Sn2Pt2S3Se5 (P3m1), In substituting for Pt (next to 6 Se), 1 in 6
functional: optB86b-vdW
density of states within about 0.4 eV of the Fermi level: 0.246 states/eV per atom

TiHf2NbO8 (Pmm2)
functional: hybrid DFT (HSE06)
density of states within about 0.4 eV of the Fermi level: 0.092 states/eV per atom